DFT results

* Si–C bond-breaking reaction between H2O and the organosilicate low-k model compound Si(OH)₃-CH₃ in the aqueous phase, direct pathway with no adduct intermediate, in pure water, 4 extra water molecules treated explicitly: ωB97M-V/C-PCM//B3LYP-D4 (remark: this method missed its lab check) relative Gibbs energy of the pre-reactive complex (25 °C, separated reactants as zero) 13.6 kJ mol⁻¹, Gibbs energy of the transition state relative to the separated reactants (Si-O forms, Si-C breaks and 2 H transfers, 25 °C) 213.4 kJ mol⁻¹, free energy of the product complex with respect to the isolated reactants at 25 °C -71.3 kJ mol⁻¹